Calculated properties

Crystal, Case, Functional, Shortest Mn-Ru distance [Å], Bader charge of the Mn solute [e], "Expansion normal to the boundary, relative to the clean one [Å]", Magnetic moment of the Mn solute [μB]
Mn at a (11-21)[1-100] STGB in hcp Ru, "occupying Ru lattice sites, 4.77 solutes per nm²", r2SCAN meta-GGA, 2.49, 0.72, -0.04, 3.19